DFT results

Calculations on the bond-breaking step SiH4* → SiH3* + H* on chlorine-precovered rhodium (111), 7.0 Cl nm⁻² (periodic surface cell of 1.01 square nanometres) with harmonic transition-state theory on rev-vdW-DF2 (remark: this method missed its lab check on clean surfaces' barriers; an adsorbed state may be short-lived) yield a lg(k_rev/s⁻¹) at 300 °C, site-normalised, unit coverages of 12.1. Calculations on the dissociation of Al(N(CH3)2)2(Cp)* into Al(N(CH3)2)(Cp)* and N(CH3)2* on Al/Co-terminated CoAl(110) with harmonic transition-state theory on optB88-vdW//rev-vdW-DF2 (remark: the same calculation in rev-vdW-DF2 missed its lab check on barriers) yield a lg(k_rev/s⁻¹) at 300 °C, site-normalised, unit coverages of 6.7 and a log10 of the reactive sticking probability at 300 °C of 0.0. With harmonic transition-state theory on r2SCAN+rVV10//rev-vdW-DF2, we obtain for *AlFI3 → *AlFI2 + *I on the Al/Rh-terminated RhAl(110) facet (remark: the same calculation in rev-vdW-DF2 missed its lab check on barriers; a bond is so stretched that an adsorbate may be little more than its pieces; the barrier may be too low, as DFT didn't follow the whole path) a lg(k_rev/s⁻¹) at 300 °C, site-normalised, unit coverages of 5.1. Calculations on the surface reaction SiCl3CH3_ads → CH3_ads + SiCl3_ads on TaSi2(10-12), Si termination with harmonic transition-state theory on RPBE//rev-vdW-DF2 yield a lg(k_rev/s⁻¹) at 300 °C, site-normalised, unit coverages of -3.9 and a log10 of the reactive sticking probability at 300 °C of -23.2. Calculations on the decomposition of Si3H8* to SiH3SiH2* + SiH3* on the Si-terminated (10-11) facet of hexagonal-phase MoSi2 with harmonic transition-state theory on optB88-vdW//rev-vdW-DF2 (remark: the same calculation in rev-vdW-DF2 missed its lab check on barriers; a bond is so stretched that an adsorbate may be little more than its pieces; a lower path, on which other bonds change too, may exist; further bonds break past the saddle) yield a lg(k_rev/s⁻¹) at 300 °C, site-normalised, unit coverages of -5.8. Calculations on SiH3OC(CH3)(CHC(CH3)(O))* → acac* + SiH3* on Mo(321) (acac: acetylacetonate) with harmonic transition-state theory on r2SCAN+rVV10//rev-vdW-DF2 (remark: the same calculation in rev-vdW-DF2 missed its lab check on barriers; it probably has a faster way to split) yield a lg(k_rev/s⁻¹) at 300 °C, site-normalised, unit coverages of -2.7 and a log10 of the reactive sticking probability at 300 °C of 0.0. With harmonic transition-state theory on optB88-vdW//rev-vdW-DF2, we obtain for H scission step SiH2OC(CF3)(CHC(CF3)(O))* → SiHOC(CF3)(CHC(CF3)(O))* + H* on the (111) facet of Ir (remark: the same calculation in rev-vdW-DF2 missed its lab check on barriers; no saddle was found on the path) a lg(k_rev/s⁻¹) at 300 °C, site-normalised, unit coverages of 5.5. Calculations on loss of one H atom from adsorbed CH2OH to the surface, forming HCHO* and H*, on Si-terminated NbSi2(10-12) with harmonic transition-state theory on RPBE//rev-vdW-DF2 (remark: the surface itself rearranges) yield a lg(k_rev/s⁻¹) at 300 °C, site-normalised, unit coverages of 1.7. With harmonic transition-state theory on r2SCAN+rVV10//rev-vdW-DF2, we obtain for C6* chain scission to 2 CCC* over Si-terminated NiSi2(111) (chain-C6: a chain of bare carbon atoms) (remark: the same calculation in rev-vdW-DF2 missed its lab check on barriers; a much lower path may exist) a lg(k_rev/s⁻¹) at 300 °C, site-normalised, unit coverages of 4.7. Calculations on the reaction Ni(Me-amd)2* → Ni(Me-amd)* + Me-amd* on Al/Ni-terminated NiAl(110) precovered with 4.9 CN per nm² (1.64 nm² cell, Me-amd: N,N'-dimethylacetamidinate) with harmonic transition-state theory on r2SCAN+rVV10//rev-vdW-DF2 (remark: the same calculation in rev-vdW-DF2 missed its lab check on clean surfaces' barriers; the saddle has no imaginary mode on a rigid slab; the barrier may be too low, as DFT didn't follow the whole path; may be too fast, as any rise to the separated fragments isn't counted) yield a lg(k_rev/s⁻¹) at 300 °C, site-normalised, unit coverages of -5.0. With harmonic transition-state theory on RPBE//rev-vdW-DF2, we obtain for the reaction MoO2(NH)Br* + H* → MoO2(NH)* + HBr* on Mo/N-terminated β-Mo2N(001) (remark: only an estimate, as no saddle converged) a lg(k_rev/s⁻¹) at 300 °C, site-normalised, unit coverages of 6.2. Calculations on Cl loss from cyclo[C(CH2CH3)(SiCl2)CHCHCHCH]* to the surface, giving cyclo[C(CH2CH3)(SiCl)CHCHCHCH]* + Cl*, on Ni/Si-terminated NiSi(111) with harmonic transition-state theory on optB88-vdW//rev-vdW-DF2 (remark: the same calculation in rev-vdW-DF2 missed its lab check on barriers; the surface itself rearranges; the saddle has no imaginary mode on a rigid slab; the barrier may be too low, as DFT didn't follow the whole path) yield a lg(k_rev/s⁻¹) at 300 °C, site-normalised, unit coverages of 6.5.